Computed values

crystal & symmetry & system & functional & remark & result \\
\hline
AlAsSiS & P3m1 & sheet, 2 layers & HSE06+D3 & - & average nearest-neighbor distance 2.340 Å; thickness excluding van der Waals radii 12.51 Å; mean interlayer d-spacing 7.990 Å \\
CrCo₄ & C2/m & neutral Va_Co defect, 30-atom cell & r2SCAN & doubtful: the cells may be in different spin or electronic states, so their differences needn't come from the stated change & density of electronic states g(E) within roughly 0.4 eV on either side of the Fermi level 0.948 states/eV per atom; electron spin polarization in an energy window around E_F -34.73 %; net spin magnetisation per cell 37.3 μB; largest single-site spin moment (m_max) 2.772 μB \\
MgFe₄Sn₆ & I4̄2m & (001) face, 9.5 Å film & HSE06 & - & magnetic moment per atom 1.03 Bohr magnetons per atom \\
NbMo₁₅ & Pm3̄m & neutral Nb_Mo defect (site 1 of 4), 32-atom cell, Nb-rich & PBEsol & - & formation energy E_f -0.43 eV \\
La₄InCl₅ & C2/m & neutral Va_Cl defect (site 2 of 3), 30-atom cell, from the pure elements & HSE06 & doubtful: it includes the strain energy of another functional's geometry & formation energy E_f 4.19 eV \\
Sr₂ZnAsBi & P2₁/m & - & optB88-vdW & - & calculated HOMO-LUMO gap 0.122 eV \\
CaY₂ZrO₆ & R3 & La_Y defect (site 2 of 2), 1 in 8 & r2SCAN & - & substitutional energy 0.47 eV \\
Zr₃SiN & Cmcm & (100) face, 6.9 Å film & r2SCAN & - & E_vac − E_F 3.12 eV \\
Ba5Ga2Al3Sn & P-6m2 & - & r²SCAN+SOC & doubtful & density of electronic states g(E) within roughly 0.4 eV on either side of the Fermi level 0.348 states/eV per atom \\
scheelite-type yttrium orthovanadate & I4₁/a & (101) face, 4.6 Å film & r²SCAN+rVV10 & - & surface formation energy 0.99 J m⁻² \\
Li5ReO6 & C2/m & Ni substituting for Li (site 1 of 3), 1 in 20 & PBEsol+SOC & - & net spin magnetisation per cell 1.075 μB; largest single-site spin moment (m_max) 1.383 μB; max. abs. orbital moment on a single atom 0.164 μB \\
Ag₁₂InAl₃ & P4/mmm & - & r2SCAN & - & a 4.067 Å; c-axis length 16.53 Å \\
V₂Pd₃ & I4/mmm & - & r2SCAN & - & density of electronic states g(E) within roughly 0.4 eV on either side of the Fermi level 0.932 states/eV per atom \\
Zr₄FeCu₃ & P4/mmm & - & r2SCAN & doubtful & Hill-averaged shear modulus G_H 37.71 GPa; Hill-averaged Young's modulus 102.7 GPa; elastic stiffness c11 179.1 GPa; elastic stiffness c12 92.62 GPa; elastic stiffness c13 100.4 GPa; elastic stiffness c33 165.1 GPa \\
SrYIr₄ & F4̄3m & neutral Ir_Y defect, 24-atom cell & r2SCAN & - & density of electronic states g(E) within roughly 0.4 eV on either side of the Fermi level 0.796 states/eV per atom \\
Zr5NiSb3 & P63/mcm & Co substituting for Ni, 16.7% Co & MGGAC & - & density of electronic states g(E) within roughly 0.4 eV on either side of the Fermi level 0.640 states/eV per atom \\